DFT results

formula; symmetry; lab value; method; B0 [GPa]
ordered Ba0.5Sr0.5Be2P2; Cmmm; -; DFT-r2SCAN; 72
TiTaC2; R-3m; -; DFT-r2SCAN; 298
ZrTiCr2Ge2; P4/nmm; -; DFT-r2SCAN; 120
TlOsO3; P-31c; -; DFT-r2SCAN; 32
MgIn2Te4; I-4; -; r2SCAN+rVV10; 28
Mn2ZrO4; P4122; -; r2SCAN+U; 142
Hf2TaMoMn5; R-3m; -; DFT-r2SCAN; 119
Be9BO9N; Pmm2; -; DFT-r2SCAN; 237
cubic SnP; -; -; r2SCAN+rVV10; 85
Co4Ni4Zn; I4/mmm; -; DFT-r2SCAN; 199
BaBiO3; Pm-3m; BaBiO3 (C2/m): bulk modulus = 157 GPa (high-pressure X-ray diffraction); DFT-r2SCAN; 122
V8Ru16ZnGe7; Fm-3m; -; DFT-r2SCAN; 258
AlSbF8; C2/c; -; DFT-r2SCAN; 32
MnBr2; P-3m1; bulk modulus = 18.7 GPa; r2SCAN+U+rVV10; 22
ThHf2Fe9; R3m; -; DFT-r2SCAN; 134
TlCu3Ti2Te5; Cmcm; -; DFT-r2SCAN; 48
CsAgMoS4; I-4; -; r2SCAN+rVV10; 20
LaNdCo3; Cmc21; -; DFT-r2SCAN; 69
NbV5Zn2; P-4m2; -; DFT-r2SCAN; 130
AlAsO4; P3121; bulk modulus = 36 GPa (trigonal); r2SCAN+rVV10; 38
Cs2RbIn6; P4/mmm; -; DFT-r2SCAN; 16
V4BS8; F-43m; -; DFT-r2SCAN; 92
V5Os3B12; P-6m2; -; DFT-r2SCAN; 303
ordered Ba0.5Ca0.5PbSn; R-3m; -; DFT-r2SCAN; 34